AlN, (11-20) slab, t ≈ 8 Å, outermost Al atoms replaced with Ga / DFT (PBE) / electron affinity 3.62 eV
monoclinic Sc2Ga2SiO8 (#12), neutral lithium interstitial defect, 39-atom simulation cell, with respect to the elemental phases / SevenNet-l3i5+D3(BJ) (machine-learned potential) / formation energy -1.87 eV
trigonal PtNiSi (#156), (11-20) slab, 3.9 Å thick film / r²SCAN+rVV10 / work function 5.09 eV
zinc-blende Si0.5Ge0.5, (110) slab, H-passivated thin film, t = 9.8 Å / DFT (PBE) / surface energy relative to the bulk and H2 molecules 0.235 J/m²
monoclinic HfSSe (#11), two-dimensional structure, 2 ML / r²SCAN+D3(BJ) / ionization potential 6.16 eV
rhombohedral PtAu (#166), (10-10) slab, 6.5 Å thick film / DFT-LDA (remark: doubtful: it includes the strain energy of another functional's geometry) / surface energy 1.77 J/m²
tetragonal ordered Hf0.5Zr0.5N (#129), carbon-for-nitrogen substitution (next to 5 Hf and 1 Zr), substituted fraction x = 1/16 / DFT (PBEsol) / lattice constant a 3.202 Å / lattice constant c 9.078 Å / mean distance from the doped site to its 6 nearest neighbours 2.252 Å / change in volume per atom 0.505 %
MoSi2-type AlAu2 (I4/mmm), (001) surface, 4.4 Å film / r2SCAN meta-GGA / work function 4.63 eV